| crystal | symmetry | system | method | remark | result |
|---|---|---|---|---|---|
| SrCaMgSbAs | #36 | Mg vacancy defect | DD-RSH-CAM | - | transition level (3+/4+) above E_v 0.18 eV; transition level (3+/4+) below E_c 1.52 eV |
| Hf3Ni4Bi4 | #121 | N substituting for Bi, site 4c at 0 0.5 0 | HSE | further charges may be stable | double acceptor level (2-/-) above E_v 0.26 eV; double acceptor level (2-/-) below E_c 0.30 eV |
| Mg2HfO4 | #12 | Hf on the Mg site | r2SCAN with HSE06 band edges | further charges may be stable | double donor level (+/2+) above E_v 4.29 eV; double donor level (+/2+) below E_c 1.19 eV |
| KScO2 | #166 | interstitial K | r2SCAN with HSE06 band edges | further charges may be stable | donor level (0/+) above E_v 4.87 eV |